{"formula": "SnCdAg2Te2Se2", "sg": "Fmm2", "xc": "r2SCAN+rVV10", "NN Sn–Se separation [Å]": 2.59, "NN Ag–Se separation [Å]": 2.62, "NN Cd–Se separation [Å]": 2.69, "NN Sn–Te separation [Å]": 2.76}
{"formula": "PtAs2", "sg": "Pa-3", "xc": "DFT (r2SCAN)", "maximum phonon frequency [cm-1]": 300, "DOS-weighted average phonon frequency ωav [cm-1]": 193, "Debye temperature θD from the average phonon frequency [K]": 371, "largest frequency gap in the phonon band structure [cm-1]": 15, "zero-point energy [meV atom⁻¹]": 35.9, "constant-volume specific heat (Cv, 298 K) [J g⁻¹ K⁻¹]": 0.200, "observed": "Debye temperature 325 K (approximate)"}
{"formula": "barium zincate", "sg": "Cmcm", "xc": "DFT (r2SCAN)", "remark": "without LO-TO splitting", "highest Γ-point phonon frequency [cm-1]": 644}
{"formula": "NiTa2Se7", "sg": "C2/m", "xc": "r2SCAN + SOC", "remark": "The undoped crystal's own electrons and holes change the coefficient by 10 μV/K or more up to 10²⁰ per cm³ at 300 K, up to 10²¹ at 600 K and up to 10²¹ at 900 K, and the second set's often at heavier doping and lower temperature too. Those values, of which some even have their sign reversed, hang on the overlap, and on giving electrons and holes the same relaxation time. r2SCAN can close a real gap. HSE06 gives these bands no gap", "Seebeck coeff. (intrinsic, 3rd most conductive direction, 300 K) [μV/K]": 18, "Seebeck coeff. (intrinsic, 3rd most conductive direction, 600 K) [μV/K]": 46, "Seebeck coeff. (intrinsic, 3rd most conductive direction, 900 K) [μV/K]": 67}
{"formula": "SnBrCl", "sg": "Pnma", "case": "p-type conduction", "xc": "r2SCAN + SOC", "S (300 K, doping 1e+18 cm⁻³) [μV/K]": 666, "S (300 K, doping 1e+19 cm⁻³) [μV/K]": 468, "S (300 K, doping 1e+20 cm⁻³) [μV/K]": 274, "S (300 K, doping 1e+21 cm⁻³) [μV/K]": 105}
{"formula": "CaBi2O(BO3)2", "sg": "Pnma", "xc": "r2SCAN+rVV10 and r2SCAN", "Froehlich coupling parameter of the electron polaron": 2.53, "polaron binding energy E_pol (electron) [meV]": 128, "polaron-renormalized electron effective mass [m_e]": 1.0, "αh": 2.93, "h⁺ polaron binding energy [meV]": 150, "polaron-renormalized hole effective mass [m_e]": 1.6}
{"formula": "Mo2CrSe2S4", "sg": "R3m", "xc": "r2SCAN+rVV10", "Cr RMS displacement per axis at 0 K [Å]": 0.040, "Mo RMS displacement per axis at 0 K [Å]": 0.032, "Se RMS displacement per axis at 0 K [Å]": 0.040, "S RMS displacement per axis at 0 K [Å]": 0.045}
{"formula": "Zn3MgO4", "sg": "Cm", "xc": "DFT (r2SCAN)", "Psp [μC/cm2]": 82.8, "upper bound on the polarization switching barrier [meV atom⁻¹]": 145, "polar double-well depth (upper bound) [meV atom⁻¹]": 48.8, "upper limit on the intrinsic ferroelectric switching field Esw [MV/cm]": 93.7, "total-energy difference E(nonpolar reference) − E(polar) [meV atom⁻¹]": 48.8}
{"formula": "TlV3O12Se2", "sg": "P63", "xc": "DFT (r2SCAN)", "highest LO frequency of the IR-active modes [cm-1]": 970}
{"formula": "Ge5F12", "sg": "P21/c", "xc": "r2SCAN+rVV10", "Ge RMS displacement per axis at 298 K [Å]": 0.133, "F RMS displacement per axis at 298 K [Å]": 0.152}
{"formula": "MgZn2F6", "sg": "P42/mnm", "case": "holes", "xc": "HSE06 + SOC", "S (900 K, doping 1e+18 cm⁻³) [μV/K]": 861, "S (900 K, doping 1e+19 cm⁻³) [μV/K]": 663, "S (900 K, doping 1e+20 cm⁻³) [μV/K]": 464, "S (900 K, doping 1e+21 cm⁻³) [μV/K]": 266}
{"formula": "GaZn2CuTe4", "sg": "I-42m", "case": "at 600 K", "xc": "r2SCAN+rVV10", "third- to second-order force ratio F3/F2 in percent at classical thermal displacements": 29, "four-phonon percentage of the total scattering rate of heat-carrying phonons": 27, "percent of lattice heat conduction due to interband phonon tunneling": 3}
{"formula": "Li2NiO3", "sg": "C2/m", "case": "holes", "xc": "r2SCAN+U + SOC", "S (600 K, doping 1e+18 cm⁻³) [μV/K]": 783, "S (600 K, doping 1e+19 cm⁻³) [μV/K]": 585, "S (600 K, doping 1e+20 cm⁻³) [μV/K]": 388, "S (600 K, doping 1e+21 cm⁻³) [μV/K]": 203}
{"formula": "BaHfP2O8", "sg": "P-3", "xc": "DFT (r2SCAN)", "rms thermal displacement of Ba atoms parallel to c at 298 K [Å]": 0.090, "root-mean-square displacement of barium perpendicular to the c axis at 298 K [Å]": 0.122, "rms thermal displacement of Hf atoms parallel to c at 298 K [Å]": 0.078, "root-mean-square displacement of hafnium perpendicular to the c axis at 298 K [Å]": 0.069, "rms thermal displacement of P atoms parallel to c at 298 K [Å]": 0.082, "root-mean-square displacement of phosphorus perpendicular to the c axis at 298 K [Å]": 0.072}
{"formula": "Cu2(CH4N2S)(CN)2", "sg": "P21", "xc": "DFT (r2SCAN)", "F_vib(50 K) [meV atom⁻¹]": 158, "F_vib(100 K) [meV atom⁻¹]": 156, "F_vib(200 K) [meV atom⁻¹]": 146, "F_vib(298 K) [meV atom⁻¹]": 130, "F_vib(600 K) [meV atom⁻¹]": 53, "F_vib(1000 K) [meV atom⁻¹]": -94}
{"formula": "NaNbS6", "sg": "Cc", "xc": "DFT (r2SCAN)", "upper bound on the polarization switching barrier [meV atom⁻¹]": 314, "polar double-well depth (upper bound) [meV atom⁻¹]": 199, "total-energy difference E(nonpolar reference) − E(polar) [meV atom⁻¹]": 199}